crystal; system; functional; remark; log10 of the Eyring rate per bond in s⁻¹ (80 °C, 1 mol/L of preassociated etchant)
HCl-induced Sc–O bond scission in Sc(OH)2(H2O)-OSi(OH)3 (a cluster representing scandium silicate) in water; 3 additional explicit water molecules, 1 M preassociated etchant, incoming ligand binds to the metal first; ωB97M-V/C-PCM//B3LYP-D4; "this method missed its lab check; the change with temperature is unreliable; the metal has fewer neighbors than in many solids, so may react far more easily than its film; the metal may hold too few waters; ωB97M-V's barriers on metals are below measured ones; forms with a further bridge, which can be much lower, were left out"; 3.5